{"compound": "rock-salt BaO", "space_group": "Fm-3m", "method": "LDA", "volume [Å³ per atom]": 20.1}